According to DD-PBE0, an O vacancy in amorphous In2O3 (in cells of 150 atoms) (site average) (remark: a learned potential made the glass; not checked against measurements) has a lowest single-hop barrier (charge +2, the vacancy moves) of 0.59 eV.
At the HISS level, interstitial Cl in amorphous In-Ga oxide (In:Ga = 2:1) (mean over sites) (remark: a learned potential made the glass; not checked against measurements; a lower hop is often missed; one hop doesn't show how mobile it is; the sites that gave a value needn't be typical) shows a lowest single-hop barrier (charge -1, Cl moves to another place) of 1.27 eV.